Computed values

- Pt5Ni2Si2Ge2 (P3m1, #156): PET-OMat-S (machine-learned potential) bulk modulus 164 GPa